DFT results

formula  space group  functional  remark  result
NaAgRuCl6  P-31c  r²SCAN  -  hole effective mass in the ab plane 3.6 m_0; hole effective mass along the c axis 10 m_0
half-Heusler SnPdHf  -  r²SCAN  -  closest Hf–Pd contact distance 2.74 Å; closest Pd–Sn contact distance 2.74 Å
HoSrRbBr6  P-31c, #163  r2SCAN+rVV10  -  mean atomic volume 39 Å^3/atom
Fr4BrCl3  Cmmm  r2SCAN+rVV10  -  closest Fr–Cl contact distance 3.51 Å; closest Fr–Br contact distance 3.63 Å
ZnLi2N2H2  Pbcn, #60  r²SCAN  -  electron effective mass 0.34 m_0
Ga4ZnAs4S  R3m, #160  HSE06  -  calculated bandgap energy 1.4 eV
Ru2YSiC  Cmcm, #63  r²SCAN  metallic, and in good metals electrons carry most of the heat  bulk/shear modulus ratio 2.32; speed of sound (longitudinal) 6.46 km/s; shear sound velocity 3.38 km/s; average speed of sound 3.78 km/s; Debye temperature 457 K; minimum lattice thermal conductivity 1.2 W/m-K
Al5Co2Hf4  P2/m, #10  r²SCAN  -  electron occupation of the 5d subshell per hafnium atom 3.2; barycentre of the filled part of the Hf 5d band referenced to the Fermi energy -2.35 eV; electron occupation of the 3d subshell per cobalt atom 7.8; barycentre of the filled part of the Co 3d band referenced to the Fermi energy -2.19 eV; electron occupation of the 3p subshell per aluminum atom 2.3; barycentre of the filled part of the Al 3p band referenced to the Fermi energy -2.94 eV